Within rev-vdW-DF2, the reaction AlH2(hfac)* → AlH(hfac)* + H* on Al/Cu-terminated θ-CuAl2(101) (hfac: hexafluoroacetylacetonate) (remark: the barrier may be too low, as DFT didn't follow the whole path) is found to have an Al–H distance in the transition state, breaking bond of 2.12 angstrom, an imaginary frequency of the transition state (magnitude, rigid slab) of 134 1/cm, a net charge on the adsorbate at the saddle point (Bader partitioning) of -1.35 e and a ZPE correction to Ea,fwd of -0.05 eV.

Within rev-vdW-DF2, the reaction AlH3(N(CH3)3)* → AlH2(N(CH3)3)* + H* on Ru(0001) precovered with 2.5 acac per nm² (1.59 nm² cell, acac: acetylacetonate) is found to have an Al–H distance in the transition state, breaking bond of 2.50 angstrom, an imaginary frequency of the transition state (magnitude, rigid slab) of 414 1/cm, a net charge on the adsorbate at the saddle point (Bader partitioning) of 0.89 e and a ZPE correction to Ea,fwd of -0.09 eV.

Within rev-vdW-DF2, the reaction AlH2F* → AlHF* + H* on Al-terminated Ni2Al3(10-11) is found to have an Al–H distance in the transition state, breaking bond of 3.22 angstrom, an imaginary frequency of the transition state (magnitude, rigid slab) of 60 1/cm, a net charge on the adsorbate at the saddle point (Bader partitioning) of -1.43 e and a ZPE correction to Ea,fwd of -0.04 eV.